zincblende zinc(II) oxide, sheared by +3.38% between the [110] and [001] axes by DFT (PBEsol) (remark: doubtful) → threshold energy for strong absorption (10 per micrometer) 2.219 eV
In5PAs3Sb (space group Imm2) by PET-OMAD-S (machine-learned potential) → polycrystalline shear modulus in the Voigt-Reuss-Hill approximation 23.95 GPa, isotropic Young's modulus in the Voigt–Reuss–Hill (VRH) scheme 62.38 GPa, Hill-averaged Poisson ratio 0.302, empirical Vickers hardness estimate 3.616 GPa, longitudinal wave speed c_L in a polycrystal 3.929 km/s, transverse elastic wave velocity in the polycrystal 2.091 km/s
aluminum monotelluride (space group C2/m, #12) by PBEsol+D3(BJ) → harmonic mean of the directional hole effective masses 0.585 mₑ
CSiSn₃ (space group Ima2, #46), external pressure of 2 GPa by r2SCAN meta-GGA → distance from C to its farthest first-shell neighbor 1.667 Å, change in cell volume -2.421 %
Ti5SnGa2O2 (space group Amm2) by DFT (PBEsol) → volume 14.5 Å^3/atom
Al₅Ni₄Ti (space group P4/mmm, #123), under biaxial strain of +1% in the (001) plane by optB88-vdW → average DOS within approximately ±0.2 eV of the Fermi level 0.490 states/eV per atom
GaHfSb₂Zr₅ (space group Amm2, #38), under biaxial strain of -2% in the (001) plane by DFT (PBEsol) → average DOS within approximately ±0.2 eV of the Fermi level 0.335 states/eV per atom, E_strained − E_unstrained 11.76 meV/atom, mean in-plane normal stress in the tension-positive convention -4.489 GPa
Rh5Sn3 (space group Cmmm), -3.6% biaxial strain in the (001) plane by WC → average DOS within approximately ±0.2 eV of the Fermi level 0.646 states/eV per atom
Sc4CSeS2 (space group P-1), -1.2% biaxial strain in the (001) plane by PET-OMat-S (machine-learned potential) → volume 17.0 Å^3/atom
GaGe₂Ru₃ (space group P6/mmm, #191), P6/mmm ordered phase, 30% dissimilar pairs by r2SCAN meta-GGA → average DOS within approximately ±0.4 eV of the Fermi level 1.135 states/eV per atom
NaNbSe₂ (space group P-6m2, #187) by DFT (PBEsol) → formation enthalpy -1.05 eV/atom
Ni₂Pt₇ (space group Fmmm, #69) by PBEsol+DMFT → long-time d-shell moment in the paramagnet (maximum over sites) 0.429 Bohr magnetons, max. instantaneous d moment 1.063 Bohr magnetons, ratio of the quasiparticle effective mass to the band mass 1.424
BiIn₂Sr₂ (space group Cmmm, #65) by r2SCAN meta-GGA → formation enthalpy -0.65 eV/atom
FeIr4AgGa2 (space group P4/mmm) by MACE-MPA-0 (machine-learned potential) (remark: doubtful: it relaxed to a cell whose proportions differ from the given one's by over 8%) → formation enthalpy -0.07 eV/atom
Ba₄I₂PbSe (space group P2/m, #10) by WC → volume 41.3 Å^3/atom
Hf₄MoTi (space group Amm2, #38) by r2SCAN meta-GGA → volume 20.3 Å^3/atom